Simulation summary

formula	case	functional	remark	average metal–oxygen bond distance for O bonded to 3 cations at the negatively poled surface [Å]	average Bader charge of O bonded to 3 cations at the negative polar face [e]	average metal–oxygen bond distance for O bonded to 4 cations at the negatively poled surface [Å]	average Bader charge of O bonded to 4 cations at the negative polar face [e]
free-standing HfO$_{2}$(111) (rhombohedral R3 parent phase, thickness of 3 cation layers)	indexed on a 5.1 × 5.1 × 5.1 Å cell, bare, faces named by its polarization as cut	r2SCAN+rVV10	not checked against measurements; the film left that phase as it relaxed, and what it became depends on the search	2.21	-1.35	2.18	-1.34